DFT results

With LDA, we obtain for La5ZnPb3 (P63/mcm) (+1.6% biaxial strain in the (0001) plane) a density of states within about 0.4 eV of the Fermi level of 1.075 states/eV per atom. With TM, we obtain for NiPdSn2O8 (Imm2) (remark: doubtful: the average over energy may be far from the value at the Fermi level itself, and can even change the other way) a density of states within about 0.4 eV of the Fermi level of 0.287 states/eV per atom. With PBEsol, we obtain for Cr2AgCu (P4/mmm) a density of states within about 0.4 eV of the Fermi level of 0.753 states/eV per atom and a largest spin moment on one atom of 2.563 μB. With HISS, we obtain for Ca3Ni7SiGe (R3m) a density of states within about 0.4 eV of the Fermi level of 0.334 states/eV per atom. Calculations on NbC (P63/mmc) with LDA yield a density of states within about 0.4 eV of the Fermi level of 0.392 states/eV per atom. Calculations on Fe2Au5Si (Pbam) with PBEsol (remark: not the ground state) yield a density of states within about 0.4 eV of the Fermi level of 0.913 states/eV per atom, a spin polarisation near the Fermi level of -65.99 % and a largest spin moment on one atom of 2.947 μB. With optPBE-vdW, we obtain for Ta4ReTe10 (Cm) (biaxial ε∥ = +1%, (001) plane) a density of states within about 0.4 eV of the Fermi level of 0.534 states/eV per atom. Calculations on MgIrAgIn (P-42m) with r2SCAN yield a density of states within about 0.4 eV of the Fermi level of 0.334 states/eV per atom and an energy relative to the F-43m order of -3.906 meV/atom. Calculations on HfRhPb (Pnma) with HSE06 yield a density of states within about 0.4 eV of the Fermi level of 0.446 states/eV per atom. With PBEsol, we obtain for PdSiTe (Pca21) (biaxial ε∥ = +3%, (100) plane) (remark: doubtful: the average over energy may be far from the value at the Fermi level itself, and can even change the other way) a density of states within about 0.4 eV of the Fermi level of 0.229 states/eV per atom. Calculations on Re3VS4Te4 (R3m) with r2SCAN yield a density of states within about 0.4 eV of the Fermi level of 0.392 states/eV per atom. With PBEsol, we obtain for CoGa2O6 (Pnnm) (on the lattice of IrGa2O6) a density of states within about 0.4 eV of the Fermi level of 0.516 states/eV per atom, a spin polarisation near the Fermi level of -77.20 % and a largest spin moment on one atom of 1.126 μB. With HSE06, we obtain for HfZr2VN4 (Cm) a density of states within about 0.4 eV of the Fermi level of 0.188 states/eV per atom and a largest spin moment on one atom of 1.889 μB. Calculations on Pd3Co2 (Cmmm) (parallel magnetic moments) with PBEsol yield a density of states within about 0.4 eV of the Fermi level of 1.084 states/eV per atom, a spin polarisation near the Fermi level of -64.84 % and a largest spin moment on one atom of 1.919 μB. With r2SCAN, we obtain for NiPtAg12 (P-1) a density of states within about 0.4 eV of the Fermi level of 0.413 states/eV per atom. Calculations on NbVN2 (Imm2) with WC yield a density of states within about 0.4 eV of the Fermi level of 0.220 states/eV per atom. With LDA, we obtain for HfZrTiVS8 (P2/m) (at the lattice parameters of HfZrTiSnS8) a density of states within about 0.4 eV of the Fermi level of 0.364 states/eV per atom, a spin polarisation near the Fermi level of 65.28 % and a largest spin moment on one atom of 1.041 μB. Calculations on Ta3Tl2S6 (R32) with AM05 yield a density of states within about 0.4 eV of the Fermi level of 0.272 states/eV per atom. With TM, we obtain for YCoNi3Sn6 (Cm) (-1% biaxial strain in the (001) plane) a density of states within about 0.4 eV of the Fermi level of 0.561 states/eV per atom. With PBEsol, we obtain for SrCaSe4 (P4/mmm) a density of states within about 0.4 eV of the Fermi level of 0.362 states/eV per atom and an energy relative to the C2/m order of 7.006 meV/atom. With HSE06, we obtain for CrPd8 (I4/mmm) (no spin) a density of states within about 0.4 eV of the Fermi level of 0.826 states/eV per atom. Calculations on GaP5 (C2/c) (at 6 GPa) with TASK yield a density of states within about 0.4 eV of the Fermi level of 0.207 states/eV per atom. With SCAN+rVV10, we obtain for La3Rh4Ge4 (Immm) a density of states within about 0.4 eV of the Fermi level of 0.518 states/eV per atom. With r2SCAN, we obtain for Nb3VAs4Te4 (C2) (at 8 GPa) a density of states within about 0.4 eV of the Fermi level of 0.498 states/eV per atom, a spin polarisation near the Fermi level of 28.78 % and a largest spin moment on one atom of 1.839 μB. Calculations on Hf5Zr3Pt2Cu2 (Cm) with r2SCAN yield a density of states within about 0.4 eV of the Fermi level of 0.636 states/eV per atom. With HSE06, we obtain for TiCo6Ge6 (P6/mmm) a density of states within about 0.4 eV of the Fermi level of 0.265 states/eV per atom. With rev-vdW-DF2, we obtain for Pd2AsTe3 (P-3m1) a density of states within about 0.4 eV of the Fermi level of 0.403 states/eV per atom. With r2SCAN+rVV10, we obtain for TiSn3S7Te (P3m1) (+2.4% uniaxial strain along [11-20], other dimensions held) (remark: doubtful: the average over energy may be far from the value at the Fermi level itself, and can even change the other way) a density of states within about 0.4 eV of the Fermi level of 0.272 states/eV per atom. Calculations on HfPt4Se7Te3 (P3m1) with LAK yield a density of states within about 0.4 eV of the Fermi level of 0.243 states/eV per atom. Calculations on SnGe8C7 (P3m1) with r2SCAN+rVV10 yield a density of states within about 0.4 eV of the Fermi level of 0.193 states/eV per atom. With PBEsol, we obtain for Ga8C4S2TeSe (Imm2) (at the lattice parameters of Sc8C4S2TeSe) a density of states within about 0.4 eV of the Fermi level of 0.214 states/eV per atom. With PBEsol, we obtain for Nb2MoO6 (P3) a density of states within about 0.4 eV of the Fermi level of 0.553 states/eV per atom and an energy relative to the P-31m order with 67% unlike pairs of -47.90 meV/atom.